amorphous Ga-Zn oxide (Ga:Zn = 1:5), H atom (neighbours Ga at 1.62 Å (which has 3 O), Zn at 1.81 Å (3 O); nearest O at 2.71 and 2.75 Å) at an O vacancy holding two H (charge 0; as two H on metals; the missing O was bonded to 2 Ga and 1 Zn; nearest metals Ga at 1.8 Å, Zn at 2.0 Å, Ga at 2.8 Å, Zn at 3.2 Å and Zn at 3.3 Å) by DFT (r2SCAN) (remark: such values missed their lab check, which had only other elements; a learned potential made the glass; includes a lasting rearrangement of the glass) => ²H C_Q 0.064 MHz, asymmetry parameter η of the electric field gradient tensor 0.38
(0001) surface of GaN with three quarters of the outermost gallium atoms bonded to OH and the remainder to H2O, band of the Ga-O stretch of OH bonded to Ga (mixed with the torsion of OH bonded to Ga; 10 modes per cell), 1.0 nm² surface cell by DFT-PBEsol (remark: the slab has an unscreened polarization field; another conformer than in r2SCAN+rVV10) => intensity-weighted ⟨ν̃_harm⟩ 580 cm⁻¹
gas-phase abstraction Pt(CH3)3Cp + O → Pt(CH2)(CH3)2Cp + OH by ωB97X-D3(BJ) => Hirshfeld stockholder charge on the first product's platinum atom 0.50 e, d(O–H) of the new bond in the second product 0.98 Å, MBO of the newly formed O–H bond in product 2 0.99, q_Hirshfeld(O) in product 2 -0.17 e
rhodium [Fm-3m], substitutional Sc atom by optB86b-vdW on r²SCAN geometries (remark: not checked against measurements) => solution energy of Sc relative to bulk Sc -2.17 eV
α-AlF3(11-20), reaction Al* + 3 F* + 2 HNMe2(g) → Al vacancy + AlF(NMe2)2(g) + 2 HF(g) at a top Al atom (originally bonded to 5 F), 1.39 nm² cell by ωB97M-V//r²SCAN+rVV10 (remark: r2SCAN+rVV10 missed its lab check on which materials etch) => overall reaction energy per atom removed 6.01 eV
amorphous Si3N4 at surface coverages of 4.3 nm⁻² for NH2 and 4.3 nm⁻² for NH, band of the antisymmetric N-H stretch of NH2 bonded to Si (the higher in wavenumber of 2 such; one mode per cell) at the reacting site before the step N-H* + SiMe3(NMe2) → N-SiMe3* + HNMe2, 1.2 nm² surface cell by DFT-PBEsol (remark: not checked against measurements; one small patch, and a learned potential made the glass) => IR band intensity per simulation cell (electric field along the surface normal) 3.9 km/mol
germanium-I, As-vacancy complex, at the measured lattice, charge -2, spin 1/2, about Cs symmetry, nucleus: Ge with 4 Ge at 2.45 to 2.49 Å, 4.32 Å from the atom with the most spin, mean of 2 alike by hybrid DFT (HSE06) (remark: probably depends on the cell's size; sensitive to the k-mesh) => Voronoi spin population of the atom 0.036 electrons, integrated s spin density inside the atomic PAW sphere 0.003 electrons, integrated p spin density inside the atomic PAW sphere 0.019 electrons, d contribution to the site's PAW-sphere spin magnetisation 0.001 electrons
elementary step Si3H8* → SiH3SiH2SiH2* + H* on tetragonal MoSi2(112) (Si termination) with (CH3)3CN pre-adsorbed at 2.4 per nm², supercell area of 1.65 nm² by harmonic transition-state theory on rev-vdW-DF2 (remark: this method missed its lab check on clean surfaces' barriers) => log10 k_f(200 °C) in s⁻¹ 2.0, log10 k_f(300 °C) in s⁻¹ 3.6, log10 k_f(400 °C) in s⁻¹ 4.7, log₁₀(k_−1/s⁻¹), reverse step, per site with θ = 1 for each reacting adsorbate, T = 300 °C -1.8, log₁₀ of the reaction probability per gas-surface collision at 300 °C, without blocking by the layer -9.7